Computed values

SiO2(101) (α-cristobalite, 4.9 single silanols/nm²), band of the bend of OH bonded to Ru and Si (one mode per cell) at the reacting site after the step O-Ru(C5H5)* + HCOOH → O-Ru(O2CH)* + CpH (earlier: RuCp2 binds at O-H and loses Cp as CpH), 1.6 nm² cell
functional: DFT-PBEsol
remark: such values missed their lab check in r2SCAN+rVV10; the product may have lower forms
harmonic vibrational frequency: 993 cm-1